DFT results

amorphous SiO₂ with a surface fluorine density of 4.1 nm⁻², N atom (bonded to 2 C, and to Si of the surface) of intact adsorbed imidazole, coverage = 0.69/nm2
functional: PBEsol ΔSCF on r2SCAN+rVV10 geometries
remark: its lab check passed, but had no case like this; one small patch, and a learned potential made the glass; the surface is metastable, as it has a lower form
N 1s XPS peak position on a binding-energy scale zeroed at the adsorbate-free surface's vacuum level and calibrated with one measured line: 406.72 eV

NH₂/NH-terminated a-Si₃N₄ (4.3 NH₂ nm⁻², 4.3 NH nm⁻²), surface N atom (bonded to 2 H and Si, and to Zr of the adsorbate; 0.1 Å above the adsorbate-free surface's top heavy atom) beside intact adsorbed ZrCl4, coverage = 0.86/nm2
functional: r2SCAN ΔSCF on r2SCAN+rVV10 geometries
remark: its lab check passed, but had no case like this; one small patch, and a learned potential made the glass; the surface is metastable, as it has a lower form
N 1s XPS peak position on a binding-energy scale zeroed at the adsorbate-free surface's vacuum level and calibrated with one measured line: 403.32 eV
N 1s core-level shift with respect to the substrate line: 2.30 eV
initial-state term of ΔE_B(N 1s) relative to the substrate line: 1.68 eV
relaxation contribution to the N 1s chemical shift with respect to the substrate peak: 0.62 eV